Simulation summary

Mg3Pt5Be (P-62m) / r2SCAN meta-GGA / magnetic moment: 0.0 μB/atom
LiIO3 (Pnma, No. 62) / r2SCAN, harmonic / lowest optical phonon at Γ (negative if imaginary) by r2SCAN: 85 cm⁻¹ / highest phonon at Γ without the LO shift by r2SCAN: 781 cm⁻¹ / lowest phonon among the waves that double the cell (negative if imaginary) by r2SCAN: 53 cm⁻¹ / most imaginary phonon (negative, or 0 if there is none) by r2SCAN: 0 cm⁻¹ / top of the phonon spectrum by r2SCAN: 819 cm⁻¹ / mean phonon frequency by r2SCAN: 340 cm⁻¹ [observed: LiIO3 (P63): highest zone-centre phonon = 848 cm⁻¹ (single crystal, E1 polar mode, Raman)]